CaSi [#63] (0.2 at% Ca above stoichiometry) was studied in r²SCAN + dilute-defect thermodynamics (remark: this method missed its lab check on diffusion in compounds; uses lower magnetic states in which it wasn't relaxed), where its Q_eff for Ca vacancy-mediated diffusion, ∥ b, 300 °C (E_f + E_m) equals 4.03 eV.